- otherwise H-covered Si(111), reaction SiH3Cl(g) → SiH2Cl* + H* (dissociative adsorption) at two neighbouring top atoms (bare Si and bare Si), 1.15 nm² cell: transition-state theory on r²SCAN+rVV10 (remark: this method missed its lab check on barriers) log10 of the rate of crossing the barrier in s⁻¹ (from the gas at 1 Torr, per free site, 400 °C) 3.5, log10 of the rate of crossing the barrier in s⁻¹ (from the gas at 1 Torr, per free site, 600 °C) 3.3, log10 of the rate of crossing the barrier in s⁻¹ (from the gas at 1 Torr, per free site, 800 °C) 3.3, log10 of the rate of crossing the barrier in s⁻¹ (from the gas at 1 Torr, per free site, 1000 °C) 3.3, log10 of the rate constant of crossing the barrier in s⁻¹ (from the adsorbed state, 400 °C) 11.4, log10 of the rate constant of crossing the barrier in s⁻¹ (from the adsorbed state, 600 °C) 11.5
- α-cristobalite SiO2(101) with 4.9 single silanols per nm², reaction O-HfCl3* + NH3 → O-HfCl2(NH2)* + HCl (co-reactant's ligand exchange; following O-H* + HfCl4 → O-HfCl3* + HCl; the grafted Hf is bonded to one O and one OH of the surface), 1.63 nm² cell: transition-state theory on HSE06-D3(BJ)//r²SCAN+rVV10 (remark: r2SCAN+rVV10 missed its lab check on barriers; the products lie above the transition state; the saddle may be that of another motion) log10 of the rate of crossing the barrier in s⁻¹ (from the gas at 1 Torr, per free site, 300 °C) -1.6, log10 of the rate of crossing the barrier in s⁻¹ (from the gas at 1 Torr, per free site, 400 °C) -0.8, log10 of the rate constant of crossing the barrier in s⁻¹ (from the adsorbed state, 100 °C) -8.5, log10 of the rate constant of crossing the barrier in s⁻¹ (from the adsorbed state, 200 °C) -3.7, log10 of the rate constant of crossing the barrier in s⁻¹ (from the adsorbed state, 300 °C) -0.5, log10 of the rate constant of crossing the barrier in s⁻¹ (from the adsorbed state, 400 °C) 1.8
- NH₂/NH-terminated β-Si₃N₄(0001) (6.0 and 6.0 nm⁻², respectively), etch step (*N)2(*NH)Si(NH2) + SF4(g) → (*N)2(*NH)SiF + SF3(NH2)(g) (SF4 replacing NH2), A = 1.50 nm² per surface cell: transition-state theory on rev-vdW-DF2//r²SCAN+rVV10 (remark: r2SCAN+rVV10 missed its lab check on barriers) log10 of the rate of crossing the barrier in s⁻¹ (from the gas at 1 Torr, per free site, 25 °C) -13.7, log10 of the rate of crossing the barrier in s⁻¹ (from the gas at 1 Torr, per free site, 250 °C) -7.9, log10 of the rate of crossing the barrier in s⁻¹ (from the gas at 1 Torr, per free site, 600 °C) -4.7, log10 of the rate constant of crossing the barrier in s⁻¹ (from the adsorbed state, 25 °C) -11.7, log10 of the rate constant of crossing the barrier in s⁻¹ (from the adsorbed state, 250 °C) -1.8, log10 of the rate constant of crossing the barrier in s⁻¹ (from the adsorbed state, 600 °C) 3.4
- clean Si(001)-2x1, reaction AsH3(g) → AsH2* + H* (dissociative adsorption; AsH2 goes to the Si atom and H to the Ge atom) at the two atoms of one dimer (bare Si and bare Ge), lateral cell area of 2.36 nm²: transition-state theory on HSE06-D3(BJ)//r²SCAN+rVV10 (remark: r2SCAN+rVV10 missed its lab check on barriers) log10 of the rate of crossing the barrier in s⁻¹ (from the gas at 1 Torr, per free site, 600 °C) 4.6, log10 of the rate of crossing the barrier in s⁻¹ (from the gas at 1 Torr, per free site, 800 °C) 4.3, log10 of the rate of crossing the barrier in s⁻¹ (from the gas at 1 Torr, per free site, 1000 °C) 4.1, log10 of the rate constant of crossing the barrier in s⁻¹ (from the adsorbed state, 400 °C) 7.0, log10 of the rate constant of crossing the barrier in s⁻¹ (from the adsorbed state, 600 °C) 8.3, log10 of the rate constant of crossing the barrier in s⁻¹ (from the adsorbed state, 800 °C) 9.1
- bare m-HfO₂(1̄11) surface, etch step CH3Cl(g) → CH3 (on 1 O) + Cl (on 1 Hf) (CH3Cl breaking its C-Cl bond), A = 1.31 nm² per surface cell: transition-state theory on HSE06-D3(BJ)//r²SCAN+rVV10 (remark: not checked against measurements) log10 of the rate of crossing the barrier in s⁻¹ (from the gas at 1 Torr, per free site, 250 °C) -5.2, log10 of the rate of crossing the barrier in s⁻¹ (from the gas at 1 Torr, per free site, 600 °C) -2.3, log10 of the rate constant of crossing the barrier in s⁻¹ (from the adsorbed state, 25 °C) -11.4, log10 of the rate constant of crossing the barrier in s⁻¹ (from the adsorbed state, 250 °C) -1.1, log10 of the rate constant of crossing the barrier in s⁻¹ (from the adsorbed state, 600 °C) 4.4
- germanium (100) surface in the 2×1 reconstruction with one hydrogen atom at each end of every dimer, etch step (*Ge)2(*GeH)GeF + HF(g) → (*Ge)(*GeH)GeF2 + *GeH (HF breaking the Ge-Ge back bond), 1.28 nm² slab model: transition-state theory on RPBE//r²SCAN+rVV10 (remark: r2SCAN+rVV10 missed its lab check on barriers) log10 of the rate of crossing the barrier in s⁻¹ (from the gas at 1 Torr, per free site, 25 °C) -21.5, log10 of the rate of crossing the barrier in s⁻¹ (from the gas at 1 Torr, per free site, 250 °C) -11.1, log10 of the rate of crossing the barrier in s⁻¹ (from the gas at 1 Torr, per free site, 600 °C) -5.5, log10 of the rate constant of crossing the barrier in s⁻¹ (from the adsorbed state, 25 °C) -14.5
- GaN(0001):H, reaction In(CH3)3(g) + H* → In(CH3)2* + CH4(g) (exchange with a surface group; the molecule's C atom bonds to the surface group's H atom, and the rest of the molecule stays on the surface) at a surface Ga atom, 75% H coverage of the top-layer atoms, lateral cell area 1.05 nm²: transition-state theory on r²SCAN+rVV10 (remark: not checked against measurements; other bonds change too) log10 of the rate of crossing the barrier in s⁻¹ (from the gas at 1 Torr, per free site, 700 °C) -3.9, log10 of the rate of crossing the barrier in s⁻¹ (from the gas at 1 Torr, per free site, 900 °C) -3.2, log10 of the rate of crossing the barrier in s⁻¹ (from the gas at 1 Torr, per free site, 1100 °C) -2.6
- pristine monoclinic ZrO₂(1̄11), etch step CF3I(g) → CF3 (on 1 O and 1 Zr) + I (on 2 Zr) (CF3I breaking its C-I bond), 1.33 nm² slab model: transition-state theory on HSE06-D3(BJ)//r²SCAN+rVV10 (remark: not checked against measurements) log10 of the rate of crossing the barrier in s⁻¹ (from the gas at 1 Torr, per free site, 250 °C) -12.0, log10 of the rate of crossing the barrier in s⁻¹ (from the gas at 1 Torr, per free site, 600 °C) -6.7, log10 of the rate constant of crossing the barrier in s⁻¹ (from the adsorbed state, 25 °C) -21.9, log10 of the rate constant of crossing the barrier in s⁻¹ (from the adsorbed state, 250 °C) -7.1, log10 of the rate constant of crossing the barrier in s⁻¹ (from the adsorbed state, 600 °C) 0.8